Formula & Space group & Functional & Average DOS within approximately ±0.2 eV of the Fermi level [states/eV per atom] \\
\hline
Sr2TaSnO6 & #123 & DFT-PBE & 0.067 \\